{"compound": "cubic Cs4CdGa12Sb6P4", "space_group": "I-43m, cubic", "system": "temperature: 300, bands: hse06, doping: 19", "method": "Boltzmann transport at a constant relaxation time (r2SCAN's bands fitted to HSE06's, with spin-orbit coupling)", "thermopower at room temperature for 10¹⁹ cm⁻³ hole doping within the constant scattering time approximation [uV/K]": 355, "hole conductivity effective mass at room temperature and a carrier concentration of 10¹⁹ cm⁻³ [mₑ]": 0.85, "p-type complexity factor Nv*K* at room temperature and p = 10¹⁹ cm⁻³": 2.5, "(S²σ)_max for hole doping (CRTA, τ = 10 fs, T = 300 K) [μW/(cm K²)]": 10.1, "p-type PF_max (best axis, 300 K, τ = 10 fs) [μW/(cm K²)]": 10.1, "thermoelectric power factor (PF) anisotropy ratio, best/worst axis, with hole doping optimised for the best axis (T = 300 K)": 1.0}